DFT-PBEsol predicts that a (010)-oriented surface of Zr2S3 (space group C2/m) has a work function of 4.19 eV. DFT-r2SCAN gives Co6Si2B (space group P-62m) a formation energy of -0.24 eV per atom. DFT-r2SCAN gives Sm4Co3Ga16 (space group P4/mmm) a bulk modulus of 94 GPa. DFT-r2SCAN gives Zr8N5 (space group P-4m2) a bulk modulus of 193 GPa.